{"formula": "the intermediate in the aqueous cleavage of the Si-O bond of Si(SiH3)3-OH (a cluster model of silicon) by water", "case": "3 further explicit waters, in pure water, associative path; at this point: adduct", "xc": "ωB97M-V/SMD//B3LYP-D4", "Wiberg bond order (WBO) of the silicon–oxygen bond to the leaving group": 0.62, "IAO atomic charge at the Si centre [e]": 0.76, "IAO charge on the leaving O [e]": -0.87}
{"formula": "first intermediate in the aqueous cleavage of the Si-O bond of Si(OH)F2-OSi(OH)3 (a cluster model of SiO2) by HF with H3PO4", "case": "3 further explicit waters, etchant at 1 mol/L, its parts already together, associative path; at this point: adduct", "xc": "ωB97M-V/SMD//B3LYP-D4", "Wiberg bond order (WBO) of the silicon–oxygen bond to the leaving group": 0.66, "IAO atomic charge at the Si centre [e]": 2.01, "IAO charge on the leaving O [e]": -1.02}